Ta5NbN6 [P-6] by PBEsol → a-axis length 5.186 Å, c-axis length 5.794 Å, ρ 13.31 g/cm^3, avg. NN distance rNN 2.076 Å, minimum first-shell distance around N 2.037 Å, maximum distance from N to its first-shell neighbors 2.163 Å
Nb4CN3 [P3m1], (0001) in-plane biaxial strain of -2.25% by r²SCAN → average volume per atom 13 Å^3/atom